First-principles data

crystal & symmetry & theory & bulk modulus [GPa] \\
\hline
In3Te4Br & Cm & r2SCAN+rVV10 & 20 \\
chalcopyrite BeSiAs2 & - & r2SCAN+rVV10 & 86 \\
ordered FeGa0.25Al0.75 & Im-3m & DFT (PBEsol) & 193 \\
Al2IrO6 & P-31m & r2SCAN meta-GGA & 256 \\
Fe2CrVO6 & R3 & r2SCAN+U & 220 \\
intermetallic Fe2CoRhAl4 & R-3m & DFT (PBEsol) & 198 \\
niobium vanadium oxide (NbV7O8) & C2/m & r2SCAN+U & 184 \\
manganese iron indium oxide (MnFeIn2O6) & P31m & r2SCAN+U & 176 \\